SH-decorated oxygen vacancy close to the a-SiO₂/a-InGaZnO₄ interface in model 2, 1.2 Å into the amorphous InGaZnO4 from interface 1 by r2SCAN (remark: one site in one model; the passivant doesn't stay bonded at the defect; this method missed its lab check) → d(O-H), q = +1 0.997 Å, ω_e of the O-H stretch, charge state +1 3095 cm^-1, anharmonically corrected O-H stretching frequency, q = +1 2751 cm^-1, harmonic O-D stretch wavenumber at charge state +1 2253 cm^-1, O-D stretch frequency including anharmonicity, defect charge +1 2073 cm^-1
V_O + 2 H near the a-Al₂O₃/a-InGaZnO₄ interface, 1.5 Å into the amorphous InGaZnO4 from interface 1 by r2SCAN (remark: one site in one model; the passivant doesn't stay bonded at the defect; this method missed its lab check) → d(O-H), q = +4 0.964 Å, ω_e of the O-H stretch, charge state +4 3728 cm^-1, anharmonically corrected O-H stretching frequency, q = +4 3535 cm^-1, harmonic O-D stretch wavenumber at charge state +4 2714 cm^-1, O-D stretch frequency including anharmonicity, defect charge +4 2611 cm^-1
Ge on In's site with added H near the interface of amorphous Al2O3 on bixbyite In2O3(001), 3.7 Å into the bixbyite In2O3 from interface 1 by r2SCAN (remark: one site in one model; this method missed its lab check) → d(O-H), q = +2 0.979 Å, ω_e of the O-H stretch, charge state +2 3446 cm^-1, anharmonically corrected O-H stretching frequency, q = +2 3200 cm^-1, harmonic O-D stretch wavenumber at charge state +2 2509 cm^-1, O-D stretch frequency including anharmonicity, defect charge +2 2378 cm^-1
an O vacancy with added H near the interface of amorphous Al2O3 on amorphous InGaZn4O7, 6.4 Å into the amorphous InGaZn4O7 from interface 1 by r2SCAN (remark: one site in one model; the passivant doesn't stay bonded at the defect; this method missed its lab check) → d(O-H), q = +3 0.973 Å, ω_e of the O-H stretch, charge state +3 3607 cm^-1, anharmonically corrected O-H stretching frequency, q = +3 3405 cm^-1, harmonic O-D stretch wavenumber at charge state +3 2626 cm^-1, O-D stretch frequency including anharmonicity, defect charge +3 2519 cm^-1